An ultrathin sheet of ordered GaTe0.25S0.75 [Cm] (thickness 1 layer) was studied in HSE06+D3 (remark: doubtful), where its ionization potential (IP) equals 5.72 eV.
A (11-20)-oriented surface of NiGeO3 [R-3] (d_slab = 7.4 Å) was studied in PBEsol, where its ionization potential (IP) equals 6.31 eV.
A (100)-oriented surface of NbAsO5 [P4/n] (d_slab = 13.2 Å) was studied in HSE06, where its ionization potential (IP) equals 9.04 eV.
A (100)-oriented surface of ordered Si0.5Ge0.5 [Pnnm] (11.1 Å layer with hydrogen surface passivation) was studied in HSEsol, where its ionization potential (IP) equals 5.16 eV.